Computed values

Q: What does DFT-PBEsol give for Zn5SSe3Te (R3m, no. 160)?
A: The C13 is 37.34 GPa, the C33 is 116.9 GPa, the C44 is 24.41 GPa, the VRH Poisson's ratio is 0.304, the isotropic aggregate V_P is 4.375 km/s and the v_t (polycrystal) is 2.321 km/s.